## TiHf<sub>2</sub>NbC<sub>4</sub> in Pmm2, no. 25
HSE06 results
volume per atom: 11.5 Å^3/atom

## MgZnCdGe3As6 in P1
r2SCAN+SOC results
electronic DOS in a window of about ±0.4 eV centered on the Fermi energy: 0.124 states/eV per atom
E<sub>mix</sub> (ref. MgZn<sub>2</sub>Ge<sub>3</sub>As<sub>6</sub> and MgCd<sub>2</sub>Ge<sub>3</sub>As<sub>6</sub>, both C2): 4.191 meV per atom